DFT results

1. amorphous In-Zn-O with In:Zn = 1:2, In atom (bonded to 6 O; to 5 O without the defect; 2.88 Å from the defect) at interstitial H (charge +1; as a hydroxyl; nearest metals Zn at 2.5 Å, Zn at 2.5 Å, Zn at 2.7 Å, Zn at 2.7 Å and In at 2.8 Å): r²SCAN (remark: such values missed their lab check, which had only other elements; a learned potential made the glass) ¹¹⁵In quadrupole coupling C_Q (eQV_zz/h) 262 MHz, asymmetry ηQ of the quadrupole coupling tensor 0.52
2. low-density a-InGaZnO₄ (ρ = 5.53 g/cm³), In atom (with a share of the trapped electrons; neighbours O at 2.09, 2.10 and 2.18 Å; nearest metal In at 2.81 Å; 2.47 Å from the defect) at an O vacancy holding one H (charge -1; as H on metal; the missing O was bonded to 3 In and 1 Zn; nearest metals Zn at 2.1 Å, In at 2.3 Å, In at 2.5 Å, In at 2.5 Å and In at 2.8 Å): LAK on r2SCAN geometries (remark: such values missed their lab check, which had only other elements; a learned potential made the glass; it may ionize in a larger cell; metals trap two of the electrons, and in HSE06 such forms are almost never as stable as charge +1) ¹¹⁵In quadrupole coupling C_Q (eQV_zz/h) 290 MHz, asymmetry ηQ of the quadrupole coupling tensor 0.52
3. amorphous InGaZnO_x (In/Ga/Zn molar ratio 4/1/1), In atom (bonded to 6 O at 2.05 to 2.57 Å), defect-free, quenched sample 5: r2SCAN with semicore states (remark: such values missed their lab check, which had only other elements; a learned potential made the glass; the sign means little, as η is near 1) ¹¹⁵In quadrupole coupling C_Q (eQV_zz/h) -229 MHz
4. amorphous InGaZnO_x (In/Ga/Zn molar ratio 3/2/1), In atom (bonded to 5 O; 3.74 Å from the defect) at an O vacancy (charge 0; the missing O was bonded to 3 In and 1 Ga; nearest metals In at 1.9 Å, In at 2.1 Å, In at 2.4 Å, Ga at 2.4 Å and Ga at 3.7 Å): HSE06 on r2SCAN geometries (remark: such values missed their lab check, which had only other elements; a learned potential made the glass; it may ionize in a larger cell; the sign means little, as η is near 1) ¹¹⁵In quadrupole coupling C_Q (eQV_zz/h) -191 MHz
5. amorphous In-Ga-O with In:Ga = 2:1, In atom (bonded to 5 O; 3.88 Å from the defect) at an O vacancy holding two H (charge +2; as one H on metal and a hydroxyl; the missing O was bonded to 1 In and 2 Ga; nearest metals Ga at 2.0 Å, Ga at 2.1 Å, In at 2.4 Å, In at 3.0 Å and Ga at 3.7 Å): r²SCAN (remark: such values missed their lab check, which had only other elements; a learned potential made the glass) ¹¹⁵In quadrupole coupling C_Q (eQV_zz/h) 131 MHz, asymmetry ηQ of the quadrupole coupling tensor 0.72
6. amorphous InGaZnO_x (In/Ga/Zn molar ratio 5/1/6), In atom (bonded to 5 O at 2.02 to 2.55 Å), defect-free, quenched sample 6: LAK on r2SCAN geometries (remark: such values missed their lab check, which had only other elements; a learned potential made the glass) ¹¹⁵In quadrupole coupling C_Q (eQV_zz/h) -411 MHz
7. amorphous InGaZnO_x (In/Ga/Zn molar ratio 2/1/2), In atom (bonded to 6 O; 3.02 Å from the defect) at interstitial H (charge -1; as H on metal; nearest metals Ga at 1.7 Å, In at 1.8 Å, Zn at 3.0 Å, In at 3.0 Å and Zn at 3.1 Å): r²SCAN (remark: such values missed their lab check, which had only other elements; a learned potential made the glass; usually not the lowest form at this charge; includes a lasting rearrangement of the glass) ¹¹⁵In quadrupole coupling C_Q (eQV_zz/h) -199 MHz, asymmetry ηQ of the quadrupole coupling tensor 0.40
8. amorphous In-Zn oxide (In:Zn = 5:1), In atom (bonded to 4 O; 3.85 Å from the defect) at interstitial H (charge +1; as a hydroxyl; nearest metals In at 2.6 Å, In at 2.8 Å, In at 2.9 Å, In at 2.9 Å and In at 3.1 Å): HSE06 on r2SCAN geometries (remark: such values missed their lab check, which had only other elements; a learned potential made the glass) ¹¹⁵In quadrupole coupling C_Q (eQV_zz/h) 287 MHz